Calculated properties

According to RPBE//r2SCAN+rVV10, the reaction HfCp(OMe)3 → Hf(OMe)3* + C5H5* (HfCp(OMe)3 = (cyclopentadienyl)trimethoxohafnium) on bare W(110) slab (1.13 nm² surface unit cell) (remark: r2SCAN+rVV10 missed its lab check on barriers) has an activation barrier from the adsorbed state of 1.37 eV and a TS energy relative to separated reactants of 0.57 eV.

At the r2SCAN+rVV10 level, the etch step (*Si)SiCl3 + Cl(g) → *Si• + SiCl4(g) (Cl• breaking the last Si-Si back bond; once the site has reacted with 2 Cl2) on Si(100)-(2×1):Cl with one Cl on each dimer atom (surface unit cell of 1.18 nm²) (remark: this method missed its lab check on barriers; includes the strain of a crowded layer; semilocal DFT tends to lower or remove radicals' barriers) shows an activation energy from the adsorbed state of 0.44 eV.

At the rev-vdW-DF2//r2SCAN+rVV10 level, the etch step (*O)3HfF + HCl(g) → (*O)2HfClF···*OH (HCl adding across the Hf-O back bond; Hf in place of the reacting Si atom) on α-cristobalite SiO2(101) at a single-silanol coverage of 4.9 groups/nm² (1.63 nm² supercell) (remark: r2SCAN+rVV10 missed its lab check on barriers; a lower adsorbed state, with the proton already passed, may exist) shows an activation energy from the adsorbed state of 0.23 eV.

At the r2SCAN+rVV10 level, the reaction O-H* + Ru(C6H6)(chd) → O-Ru(chd)(C6H6·H)* (Ru(C6H6)(chd) = (benzene)(1,3-cyclohexadiene)ruthenium) on Cu2O(100) with bridging OH at an areal density of 5.6/nm², standing in for copper's native oxide (1.43 nm² surface unit cell) (remark: this method missed its lab check on barriers; a lower path may exist) shows an activation barrier from the adsorbed state of 1.73 eV and a TS energy relative to separated reactants of 0.74 eV.

According to HSE06-D3(BJ)//r2SCAN+rVV10, the etch step (*Ge)2(*GeH)GeH + CF2(g) → (*Ge)2GeH-CF2-*GeH (CF2 inserting into the Ge-Ge dimer bond) on H-terminated Ge(100)-(2×1) (one H per dimer atom) (1.28 nm² supercell) (remark: r2SCAN+rVV10 missed its lab check on barriers) has an activation energy from the adsorbed state of 0.76 eV, a barrier height relative to the separated reactants of 0.60 eV, a back-reaction barrier of 2.66 eV and an effective activation energy Ea,eff (greatest rise from any state to any later state) of 0.76 eV.

At the r2SCAN+rVV10 level, the reaction O-H* + Ru(dmpd)2 → O-Ru(dmpd)* + Hdmpd (Ru(dmpd)2 = bis(2,4-dimethylpentadienyl)ruthenium) on amorphous TiO2 with 4.1 OH per nm² (1.46 nm² cell) (remark: this method missed its lab check on barriers; one patch of a glass that a learned potential made) shows an activation barrier from the adsorbed state of 0.66 eV and a TS energy relative to separated reactants of -0.64 eV.

According to rev-vdW-DF2//r2SCAN+rVV10, the reaction N-H* + SiMe2(nBu)(NMe2) → N-SiMe2(nBu)* + HNMe2 (SiMe2(nBu)(NMe2) = butyl(dimethylamino)dimethylsilane) on amorphous Si3N4 with 4.3×10¹⁴ cm⁻² NH2 and 4.3×10¹⁴ cm⁻² NH (2.33 nm² surface unit cell) (remark: r2SCAN+rVV10 missed its lab check on barriers; its edge-sharing tetrahedra may be unusually reactive; one patch of a glass that a learned potential made; the slab has a lower form) has an activation barrier from the adsorbed state of 1.29 eV and a TS energy relative to separated reactants of 0.54 eV.

According to r2SCAN+rVV10, the reaction SiH4 → SiH3* + H* (opening one of the surface's Si-Ge bonds) on (2×1)-reconstructed Si0.5Ge0.5(100) with each dimer atom capped by one Cl (1.22 nm² surface unit cell) (remark: this method missed its lab check on barriers; one random arrangement of the alloy) has an activation barrier from the adsorbed state of 1.92 eV and a TS energy relative to separated reactants of 1.78 eV.

At the RPBE//r2SCAN+rVV10 level, the reaction SiMe3(NMe2) → C5H14NSi* + H* (by C-H scission, on the surface's metal atoms; SiMe3(NMe2) = (dimethylamino)trimethylsilane) on pristine (100) surface of TiN (1.16 nm² surface unit cell) (remark: r2SCAN+rVV10 missed its lab check on barriers) shows an activation barrier from the adsorbed state of 1.75 eV and a TS energy relative to separated reactants of 2.42 eV.

At the ωB97M-V//r2SCAN+rVV10 level, the reaction O-H* + Mo(NtBu)2(NMe2)2 → O-Mo(NtBu)(NHtBu)(NMe2)2* (Mo(NtBu)2(NMe2)2 = bis(tert-butylimido)bis(dimethylamido)molybdenum) on amorphous Al2O3 surface with an OH density of 7.2 nm⁻² (2.22 nm² surface unit cell) (remark: r2SCAN+rVV10 missed its lab check on barriers; a lower path may exist; a proton moves first, over the path's highest saddle; includes a surface proton's move; one patch of a glass that a learned potential made; the slab has a lower form) shows an activation barrier from the adsorbed state of 0.06 eV.

At the ωB97M-V//r2SCAN+rVV10 level, the reaction C2H5* + H* → C2H6(g) (recombinative desorption) at two bonded surface atoms (Ga-C2H5 and N-H) on otherwise uncovered (11-20) surface of GaN (surface cell area 1.14 nm²) (remark: r2SCAN+rVV10 missed its lab check on barriers) shows a forward reaction barrier, Ea,fwd of 2.27 eV and a reverse activation energy from the adsorbed products of 1.67 eV.

At the HSE06-D3(BJ)//r2SCAN+rVV10 level, the reaction O-H* + HfBr4 → O-HfBr3* + HBr (first ligand exchange) on m-HfO2(-111) surface with mixed hydroxylation, 2.3 bridging and 2.3 terminal OH per nm² (surface cell area 1.31 nm²) (remark: r2SCAN+rVV10 missed its lab check on barriers; a lower path may exist; other bonds change too) shows an activation energy from the adsorbed state of 0.80 eV, a transition state energy with respect to the isolated reactants of -2.39 eV, a barrier for the back reaction out of an intermediate of 1.16 eV and an overall barrier height, largest energy difference between any state and a later, higher one, counting desorption of 1.37 eV.

At the rev-vdW-DF2//r2SCAN+rVV10 level, the etch step *Al + *NH2 + HF(g) + HF(g) → *Al-F + HF(g) + NH3(g) (HF turning NH2 into NH3, with a second HF as the proton's relay) on AlN(10-10), with one NH2 on each top Al and one H on each top N (0.93 nm² cell) (remark: not checked against measurements; a higher saddle may lie on the way; the saddle covers only a later part of the step) shows a barrier height above the first point on the reaction path of 0.54 eV, a barrier height relative to the separated reactants of -1.33 eV and an overall activation barrier including desorption (largest uphill energy difference from any state to a later one) of 0.54 eV.

According to RPBE//r2SCAN+rVV10, the reaction CH3* + H* → CH4(g) (recombinative desorption) at an atom of a step's edge and the lower terrace's nearest (Si-CH3 and C-H) on otherwise H-covered 4H-SiC(000-1) with bilayer steps (2.62 nm² cell) (remark: r2SCAN+rVV10 missed its lab check on barriers; a state with two lone dangling bonds may have a lower, spin-polarized form) has a forward reaction barrier, Ea,fwd of 3.10 eV, a reverse activation energy from the adsorbed products of 0.48 eV and an overall barrier height, largest energy difference between any state and a later, higher one, counting desorption of 3.10 eV.

At the r2SCAN+rVV10 level, the reaction O-H* + O-SiH2(NHtBu)* → (O)2SiH2* + tBuNH2 (later ligand exchange; following O-H* + SiH2(NHtBu)2 → O-SiH2(NHtBu)* + tBuNH2; the grafted Si is bonded to one O of the surface) on amorphous InGaZnO4 surface with an OH density of 6.9 nm⁻² (surface cell area 1.16 nm²) (remark: this method missed its lab check on barriers; may be largely strain; one patch of a glass that a learned potential made; the saddle covers only part of the step) shows a forward reaction barrier, Ea,fwd of 0.65 eV and a reverse activation energy from the adsorbed products of 0.07 eV.

At the r2SCAN+rVV10 level, the reaction Mo(CO)6 → Mo(CO)5* + CO* on bare Mo(110) slab (1.12 nm² surface unit cell) (remark: this method missed its lab check on barriers; a higher saddle may lie on the way; the adsorbed molecule has a nearly broken bond) shows an activation barrier from the adsorbed state of 0.04 eV.

According to ωB97M-V//r2SCAN+rVV10, the etch step *Ga + *AsH2 + HF(g) → *Ga-F + AsH3(g) (HF turning AsH2 into AsH3; once the site has reacted with 1 HF) on GaAs(110), with one OH on each top Ga and one H on each top As (surface unit cell of 1.35 nm²) (remark: not checked against measurements; a higher saddle may lie on the way; a lower path may exist; a surface atom is also pulled from its site; the saddle covers only a later part of the step; the surface is metastable, as it has a lower form) has an activation energy from the adsorbed state of 1.33 eV and a TS energy relative to separated reactants of 0.49 eV.

According to PBE0-D3(BJ) on r2SCAN+rVV10 geometries, the reaction Si-H + NH3 → Si-NH2 + H2 of one molecule with one Si-H bond in hydrogenated a-SiC containing 42 atom % H (Si40C44H60 supercell) (one 1.5 Å bond chosen for a low-energy final state, first coordination shell 1 H + 3 C around the attacked Si and 1 Si around the leaving H) (remark: barely checked against measurements; the glass is a bond-switching model; other bonds change too; probably about 0.2 eV too low, to judge by coupled cluster on molecules; includes the molecule's move from another atom, where it may react more easily) has an activation energy Ea from the lowest-energy pre-reaction state at the bond of 1.09 eV.